{"formula": "Co5NiSe8", "sg": "I-4m2", "xc": "DFT-r2SCAN", "lattice constant a [Å]": 6.936, "cell parameter along the c axis [Å]": 9.809}
{"formula": "Ta4AlRh11", "sg": "I4/mmm", "xc": "DFT-r2SCAN", "lattice constant a [Å]": 7.837, "cell parameter along the c axis [Å]": 7.548}
{"formula": "CoIr2Ta", "sg": "Ama2", "xc": "DFT-r2SCAN", "lattice constant a [Å]": 4.371, "lattice parameter b [Å]": 9.438, "cell parameter along the c axis [Å]": 5.405, "crystallographic density Dx [g/cc]": 18.60, "nearest-neighbor distance averaged over all atoms [Å]": 2.615, "avg. distance from Ta to its 12 NNs [Å]": 2.714}
{"formula": "alpha-As2Te3", "case": "Co dopant on an As site (CoAs) (6-fold site), 1 in 12", "xc": "r2SCAN+rVV10", "lattice constant a [Å]": 14.56, "lattice parameter b [Å]": 3.986, "cell parameter along the c axis [Å]": 9.951, "average of the 6 shortest interatomic distances from the doping site [Å]": 2.599, "volume change per atom [%]": -2.184}
{"formula": "InSb-IV", "sg": "Cmcm", "case": "Pb substituting for In (site 1 of 2), 1 in 12", "xc": "DFT-PBEsol", "lattice constant a [Å]": 6.053, "lattice parameter b [Å]": 6.170, "cell parameter along the c axis [Å]": 17.67, "average of the 8 shortest interatomic distances from the doping site [Å]": 3.262, "volume change per atom [%]": 0.950}
{"formula": "Rb2Au2SeTe", "sg": "Amm2", "xc": "DFT-HSE06", "lattice constant a [Å]": 7.385, "lattice parameter b [Å]": 7.149, "cell parameter along the c axis [Å]": 8.528, "crystallographic density Dx [g/cc]": 5.690, "nearest-neighbor distance averaged over all atoms [Å]": 2.844, "min. internuclear distance [Å]": 2.436}
{"formula": "Pt3Se5Te3V", "sg": "P3m1", "case": "Sb dopant on a Te site (Sb(Te)) (site 2 of 3), 1 in 9", "xc": "r2SCAN+D3(BJ)", "lattice constant a [Å]": 3.817, "cell parameter along the c axis [Å]": 21.07, "average of the 3 shortest interatomic distances from the doping site [Å]": 2.630, "volume change per atom [%]": -0.496}
{"formula": "AuCuZn2", "sg": "Pmmn", "case": "Mn substituting for Cu, 1 in 8", "xc": "DFT-r2SCAN", "lattice constant a [Å]": 4.433, "lattice parameter b [Å]": 5.534, "cell parameter along the c axis [Å]": 4.633, "average of the 12 shortest interatomic distances from the doping site [Å]": 2.750, "volume change per atom [%]": 0.786}
{"formula": "rock-salt GaN", "sg": "Fm-3m", "case": "Nb substituting for Ga, 1 in 27", "xc": "DFT-r2SCAN", "lattice constant a [Å]": 4.244, "average of the 6 shortest interatomic distances from the doping site [Å]": 2.142, "volume change per atom [%]": 1.972}
{"formula": "Mn3Sn", "sg": "P63/mmc", "case": "Y dopant on a Sn site (YSn), 1 in 6", "xc": "DFT-PBEsol", "lattice constant a [Å]": 5.431, "cell parameter along the c axis [Å]": 4.250, "average of the 12 shortest interatomic distances from the doping site [Å]": 2.810, "volume change per atom [%]": 2.484}
{"formula": "CuMgSb", "sg": "Pnma", "case": "Bi dopant on a Sb site (BiSb), 1 in 16", "xc": "DFT-r2SCAN", "lattice constant a [Å]": 7.338, "lattice parameter b [Å]": 4.275, "cell parameter along the c axis [Å]": 7.506, "average of the 9 shortest interatomic distances from the doping site [Å]": 2.933, "volume change per atom [%]": 0.476}
{"formula": "CuNiTaZn", "sg": "F-43m", "case": "Au dopant on a Zn site (AuZn), 1 in 8", "xc": "DFT-r2SCAN", "lattice constant a [Å]": 5.961, "average of the 8 shortest interatomic distances from the doping site [Å]": 2.649, "volume change per atom [%]": 0.815}